First-principles data

Task: estimate the ωB97M-V//ωB97X-D3(BJ) result for gaseous LaCp (name: (cyclopentadienyl)lanthanum).
Answer: La 5d share of the extra electron's orbital in the relaxed anion 73 %, La 6s share of the extra electron's orbital in the relaxed anion 12 %, C 2p share of the extra electron's orbital in the relaxed anion 8 %, share of the extra electron's orbital in the relaxed anion that lies outside the free atoms' occupied shells 8 % and root-mean-square radius of the extra electron's orbital in the relaxed anion 2.2 Å

Task: estimate the ωB97M-V//ωB97X-D3(BJ) result for gaseous La(SMe)3 (name: tris(methanethiolato)lanthanum).
Answer: La 5d share of the extra electron's orbital in the relaxed anion 46 %, La 6s share of the extra electron's orbital in the relaxed anion 38 %, share of the extra electron's orbital in the relaxed anion that lies outside the free atoms' occupied shells 13 % and root-mean-square radius of the extra electron's orbital in the relaxed anion 2.5 Å